DFT results

Q: What does SOGGA give for a neutral vacancy on the Ag sublattice (VAg) (site 1 of 7) in Ag14GaSn (#38) (supercell size: 32 atoms, reference: pure elements) (remark: doubtful: it includes the strain energy of another functional's geometry)?
A: The formation energy E_f is 1.37 eV.

Task: estimate the MACE-MPA-0 (machine-learned potential) result for a neutral vacancy on the vanadium sublattice (v_V) in V2W (#227) (W-rich environment, 24 atoms per supercell).
Answer: formation energy E_f 2.48 eV

Task: estimate the LDA result for a neutral C antisite on the N site (CN) (site 2 of 2) in Nb8CN3 (#164) (supercell size: 48 atoms, reference: pure elements) (remark: doubtful: it includes the strain energy of another functional's geometry).
Answer: formation energy E_f 1.42 eV

Q: What does r²SCAN+rVV10 give for a neutral vacancy on the Br sublattice (VBr) (site 1 of 2) in InTaOBr4 (#1) (supercell size: 28 atoms, reference: pure elements)?
A: The formation energy E_f is 2.86 eV.

Q: What does AM05 give for a neutral C vacancy in Hf4ZrCN4 (I4mm) (50-atom cell, from the pure elements) (remark: doubtful: it includes the strain energy of another functional's geometry)?
A: The formation energy E_f is 1.83 eV.

Q: What does r²SCAN+D3(BJ)+SOC give for a neutral vacancy on the Na sublattice (VNa) in KNa2Ag3P2 (#166) (supercell size: 32 atoms, reference: pure elements)?
A: The formation energy E_f is 2.06 eV.

Task: estimate the r²SCAN+SOC result for a neutral vacancy on the Mo sublattice (VMo) in Mo3N2 (#15) (Mo-rich environment, 30 atoms per supercell) (remark: doubtful: it includes the strain energy of another functional's geometry).
Answer: formation energy E_f 0.29 eV

Task: estimate the MACE-MPA-0 (machine-learned potential) result for a neutral Ni-on-Co antisite in Fe5Co2Ni (I4/mmm) (32-atom cell, from the pure elements).
Answer: formation energy E_f 0.25 eV

Task: estimate the HSE06 result for a neutral vacancy on the Pt sublattice (VPt) in Sc2PtSn (#11) (supercell size: 32 atoms, reference: pure elements) (remark: doubtful: it includes the strain energy of another functional's geometry).
Answer: formation energy E_f 3.80 eV

Task: estimate the WC result for a neutral Te antisite on the Se site (TeSe) (site 1 of 4) in GaAlTeSe (#156) (supercell size: 48 atoms, reference: pure elements) (remark: doubtful: it includes the strain energy of another functional's geometry).
Answer: formation energy E_f 0.39 eV

Q: What does SevenNet-l3i5 (machine-learned potential) give for a neutral C vacancy in ScTi2InC (P4/mmm) (30-atom cell, from the pure elements)?
A: The formation energy E_f is 2.29 eV.

Task: estimate the r2SCAN result for a neutral Y interstitial in Y8C3NS4 (R-3m) (32-atom cell, from the pure elements).
Answer: formation energy E_f 6.39 eV

Task: estimate the r²SCAN+rVV10 result for a neutral Ag vacancy in Mg5Ag2Zn (Pbam) (32-atom cell, from the pure elements).
Answer: formation energy E_f 0.79 eV

Task: estimate the rev-vdW-DF2 result for a neutral Zn antisite on the In site (ZnIn) in Rh2ZnIn2 (#127) (supercell size: 30 atoms, reference: pure elements) (remark: doubtful: it includes the strain energy of another functional's geometry).
Answer: formation energy E_f 0.10 eV

Q: What does HSE06 give for a neutral vacancy on the Hg sublattice (VHg) (site 1 of 2) in MgHgSe2 (#1) (supercell size: 32 atoms, reference: pure elements)?
A: The formation energy E_f is 1.71 eV.

Task: estimate the PBEsol result for a neutral vanadium antisite on the Ag site in KAg2VO4 (#121) (supercell size: 32 atoms, reference: pure elements).
Answer: formation energy E_f -1.18 eV

Task: estimate the r2SCAN result for a neutral vacancy on the Pd sublattice (VPd) (site 2 of 3) in Pd5AuIn6 (#10) (supercell size: 24 atoms, reference: pure elements).
Answer: formation energy E_f 0.90 eV

Q: What does PBEsol give for a neutral Y antisite on the Mg site (YMg) (site 2 of 2) in CaMg6Y (#123) (supercell size: 32 atoms, reference: pure elements)?
A: The formation energy E_f is 0.29 eV.

Task: estimate the PBEsol result for a neutral vacancy on the Mo sublattice (VMo) in Mo2Ru4CuAl (#166) (supercell size: 32 atoms, reference: pure elements).
Answer: formation energy E_f 3.09 eV

Task: estimate the r2SCAN result for a neutral Sr vacancy in SrCaMgPAs (Cmc21) (60-atom cell, from the pure elements).
Answer: formation energy E_f 5.18 eV

Q: What does PBEsol give for a neutral N interstitial (N_i) in D019 WIr3 (Ir-rich environment, 24 atoms per supercell)?
A: The formation energy E_f is 3.05 eV.

Q: What does r²SCAN+SOC give for a neutral H interstitial (H_i) in Sc4IrNi2 (#166) (supercell size: 28 atoms, reference: pure elements)?
A: The formation energy E_f is -0.68 eV.

Task: estimate the HSE06 result for a neutral vacancy on the Se sublattice (VSe) (next to 3 Mn) in LiZrMn2Se6 (#164) (supercell size: 30 atoms, reference: pure elements) (remark: doubtful: it includes the strain energy of another functional's geometry).
Answer: formation energy E_f 0.11 eV

Q: What does MACE-MPA-0 (machine-learned potential) give for a neutral native O interstitial (O_i) in TaPO5 (#129) (supercell size: 28 atoms, reference: pure elements)?
A: The formation energy E_f is 1.53 eV.